Simulation summary

## HgNa₄P₂ (R-3m), +0.75% [0001] uniaxial strain
DFT (PBEsol) results
mean transverse strain: -0.131 %

## V3Se2Te4 (P-6m2)
r2SCAN meta-GGA results
largest spin moment on one atom: 1.292 μB

## Co₃MnPd₂ (C2/m)
DFT (PBEsol) results
volume: 12 Å³ per atom

## As₄Bi₄GaIn₇ (Pm), -0.5% [010] uniaxial strain
r2SCAN meta-GGA results
lattice constant a: 7.822 Å
lattice constant b: 4.482 Å
lattice constant c: 15.03 Å
density: 6.429 g/cm³
mean distance to the nearest neighbour: 2.699 Å
shortest distance from Bi to its first shell of neighbours: 2.729 Å

## HfNTa₂ (P4/nmm)
AM05 results
density of states within about 0.2 eV of the Fermi level: 0.642 states/eV per atom

## NdSbSc (I4/mmm)
r²SCAN+SOC results
remark: doubtful: the cells may be in different spin or electronic states, so their differences needn't come from the stated change
density of states within about 0.2 eV of the Fermi level: 1.136 states/eV per atom

## SeSnTeTl₂ (P2₁/m)
MS2 results
volume: 32 Å³ per atom

## infinite-layer CuO₂Sr (P4/mmm), ε = +1.5% along [001], all other strain components zero
CHGNet 0.3.0 (machine-learned potential) results
energy relative to the unstrained cell: 1.256 meV/atom
uniaxial stress, positive in tension: 2.008 GPa